| Compound | Symmetry | Case | Functional | Remark | Result |
|---|---|---|---|---|---|
| MgZnO2 | Pmc21 | +2% uniaxial strain along [100] | AM05 | - | E_strain 1.575 meV/atom; uniaxial normal stress (compression negative) 2.112 GPa |
| 2H-WSe2 | - | ε_biax = -1.2% in the (0001) plane | PBE+D3(BJ) | - | E_strain 4.281 meV/atom; average of the two in-plane principal stresses (tension taken as positive) -2.938 GPa |
| Co2RuSi6 | #164 | (11-20) biaxial strain, ε∥ = +2%, ε⊥ = 0 | DFT-PBEsol | doubtful | E_strain 13.31 meV/atom |
| 3R-WS2 | R3m | -1.5% biaxial strain in the (0001) plane | PET-OMAD-S+D3(BJ) (machine-learned potential) | - | E_strain 7.955 meV/atom; average of the two in-plane principal stresses (tension taken as positive) -5.319 GPa |
| In6As5Sb | Pm | +1.5% shear strain between [010] and [100] | DFT-PBE | - | E_strain 0.527 meV/atom; shearing stress (τ) 0.371 GPa |
| cubic GaSb | - | ε_biax = +2.4% in the (110) plane | PBE+D4 | - | E_strain 11.46 meV/atom; average of the two in-plane principal stresses (tension taken as positive) 2.432 GPa |
| Zn2CdS3 | #146 | (0001) biaxial strain, ε∥ = +2%, ε⊥ = 0 | PET-MAD-S 1.6 (machine-learned potential) | - | E_strain 7.702 meV/atom; average of the two in-plane principal stresses (tension taken as positive) 2.821 GPa |
| SnGeN2 | Ima2 | -1% biaxial strain in the (001) plane | PET-OMAD-S+D3(BJ) (machine-learned potential) | - | E_strain 2.119 meV/atom; average of the two in-plane principal stresses (tension taken as positive) -2.567 GPa |
| Al2CuRh | #99 | ε_biax = +2% in the (001) plane | PET-MAD-S 1.6 (machine-learned potential) | - | E_strain 7.333 meV/atom; average of the two in-plane principal stresses (tension taken as positive) 4.355 GPa |
| Ag2TeO3 | C2/m | -2% uniaxial strain along [100] | DFT-PBEsol | - | E_strain 0.671 meV/atom; uniaxial normal stress (compression negative) -0.547 GPa |
| theta-Al2O3 | C2/m | -3% biaxial strain in the (001) plane | DFT-PBEsol | - | E_strain 18.92 meV/atom; average of the two in-plane principal stresses (tension taken as positive) -10.02 GPa; hole effective mass (harmonic mean over directions) 3.902 m₀ |
| Mg4SeTe3 | #156 | (0001) biaxial strain, ε∥ = -1.5%, ε⊥ = 0 | PW91 | - | E_strain 3.895 meV/atom; average of the two in-plane principal stresses (tension taken as positive) -1.370 GPa |
| Pb2TeS | #123 | [110], [001] shear strain component = +5.4% | PET-OMAD-S (machine-learned potential) | - | E_strain 2.801 meV/atom; shearing stress (τ) 0.578 GPa |
| GaInPSb | #25 | ε_biax = +2% in the (001) plane | DFT-r2SCAN | - | E_strain 6.030 meV/atom; average of the two in-plane principal stresses (tension taken as positive) 1.748 GPa |
| In2PAs | #216 | (001) biaxial strain, ε∥ = -2.4%, ε⊥ = 0 | GFN1-xTB (tight binding) | - | E_strain 13.38 meV/atom; average of the two in-plane principal stresses (tension taken as positive) -3.438 GPa |
| GaTi6As | #187 | ε_biax = +1% in the (0001) plane | SevenNet-l3i5 (machine-learned potential) | - | E_strain 1.531 meV/atom; average of the two in-plane principal stresses (tension taken as positive) 1.490 GPa |